Computed values

Sc-site Zr (Zr_Sc) (5-fold site) in monoclinic Sc8Ru2Al in Cm (site fraction 1/24) was studied in DFT (PBEsol), where its ΔE_sub equals 0.4 eV.
Within r2SCAN meta-GGA, Ga-site Zn (Zn_Ga) in monoclinic Mg5Ga2 in C2/c (site fraction 1/8) is found to have a DOS within ~0.4 eV of EF of 0.314 states/eV per atom.